BiIn (space group P63mc, hexagonal) was studied in HSE06 hybrid DFT (remark: doubtful: the cell isn't fully relaxed), where its calculated energy of the lowest unoccupied state relative to the highest occupied state equals 0.032 eV.

Iron at the indium position (Fe_{In}) (site 3 of 4) in AsIn4NP2 (space group P1, triclinic) (1 of 16 replaced) was studied in HSEsol (remark: doubtful: the moment doesn't fit the electron count, so bands are partly filled on this k-mesh), where its calculated energy of the lowest unoccupied state relative to the highest occupied state equals 0.000 eV, its total spin moment per cell equals 4.5 μ_B and its maximum local spin moment equals 3.835 μ_B.

A neutral gallium monovacancy (V_{Ga}) (site 1 of 3) in Ga3In4Sb7 (space group Cm, monoclinic) (cell size N_atoms = 42) was studied in HSE06 hybrid DFT (remark: doubtful: a hybrid seldom loses a moment, so this one has probably kept a false state from its start), where its calculated energy of the lowest unoccupied state relative to the highest occupied state equals 0.000 eV, its total spin moment per cell equals 0.000 μ_B and its maximum local spin moment equals 0.000 μ_B.

A neutral V interstitial in Ta6NbVC4 (space group P3m1) (48-atom cell) was studied in r2SCAN meta-GGA, where its calculated energy of the lowest unoccupied state relative to the highest occupied state equals 0.000 eV.